Simulation summary

With r²SCAN+rVV10 shifted to the HSE06 gap, we obtain for orthorhombic BaCu₂ZrSe₄ (#23) a na(589 nm) of 2.96, a n (E ∥ b, λ = 589 nm) of 3.09 and an index of refraction for c-polarized light (589 nm) of 3.22.

Calculations on monoclinic TlMnInCl₄ (#11) with r²SCAN+U+rVV10 shifted to the HSE06 gap yield a n (E ∥ b, λ = 589 nm) of 2.02, a n(589 nm) nearly ⊥ bc of 2.06 and a RI at 589 nm (8° from the c axis) of 2.11.